Simulation summary

Within vdW-DF-cx, Hg6SSe5 (space group P1) is found to have a calculated energy gap between occupied and unoccupied states of 0.000 eV.
A (1 0 0) slab of TiSi (titanium monosilicide) (space group Cmmm, No. 65) (film thickness 9.0 Å) was studied in PBEsol, where its density of states N(E) averaged over approximately EF ± 0.2 eV equals 0.792 states/eV per atom.
Zr6RuTeSe (space group P-6, No. 174) was studied in r²SCAN, where its isotropic aggregate VS equals 2.794 km/s and its Debye temperature ΘD from the average sound velocity equals 337.5 K.
CaIrPtSi2(1 0 0) surface (space group P4/nmm, No. 129) (film thickness 8.2 Å) was studied in HSE06, where its density of states N(E) averaged over approximately EF ± 0.2 eV equals 0.381 states/eV per atom.
Within HSE06, Sc2Ni3Zn(10-10) surface (space group P63/mmc, No. 194) (film thickness 12.9 Å) is found to have a work function of 3.34 eV.
The point defect C_N (site 1 of 3) in Y2Sc3InN6 (space group C2, No. 5) (on 1 of 18 sublattice sites) was studied in PET-OMat-S (machine-learned potential), where its ΔE_sub equals 3.46 eV.
The point defect Cu_In in PtIn2 (space group Fm-3m, No. 225) (on 1 of 16 sublattice sites) was studied in HSE06 (remark: doubtful), where its ΔE_sub equals 1.08 eV.
The (110) surface of TiV2Cr (space group P4/mmm) (4.1 Å film) was studied in HSE06 (remark: doubtful: it includes the strain energy of another functional's geometry), where its surface energy per unit area equals 2.37 J m-2.